Computed values

According to r²SCAN+rVV10, the reaction O-H* + HfCl4 → O-HfCl3* + HCl (first ligand exchange) on amorphous SiO2 with 4.1 OH per nm² (1.45 nm² cell) (remark: one patch of a glass that a learned potential made; the reference surface relaxed to a lower form) has a H-Cl distance at the transition state (a bond that the reaction forms) of 1.44 Å, a Hf-O distance at the transition state (a bond that the reaction forms) of 2.30 Å, a O-H distance at the transition state (a bond that the reaction breaks) of 1.39 Å, a Hf-Cl distance at the transition state (a bond that the reaction breaks) of 2.69 Å and a lower bound on the transition state's imaginary frequency of 393 cm-1.